Simulation summary

- Bi5MnZr10 (I422): DFT (r2SCAN) compression modulus 105 GPa
- Ta2TiHfB4 (Pmm2): DFT (r2SCAN) compression modulus 248 GPa